| Crystal | Space group | Case | Theory | DOS near EF (about ±0.2 eV) [states/eV per atom] |
|---|---|---|---|---|
| FeB-type hafnium monosilicide | Pnma, #62 | (100) surface plane, film thickness 10.3 Å | DFT-r2SCAN | 0.446 |
| AuSn | - | thin film exposing the (10-10) face, approximately 8 Å thick | revPBE | 0.493 |